DFT results

crystal  symmetry  system  method  remark  binding energy Eb (positive values indicate an attractive interaction) [eV]
Mo  Im3̄m  Ti on one Mo site paired with F displaced from the center of a second, vacant Mo site, 108-site supercell, 3.79 Å apart, on lattice sites 4.46 Å apart, sharing 2 host neighbours, F beside 5 Mo  RPBE on rescaled r2SCAN geometries  the same calculation in r2SCAN missed its lab check on indium's pairs in Cu and Ag; may include binding to the vacancy beside F  -0.018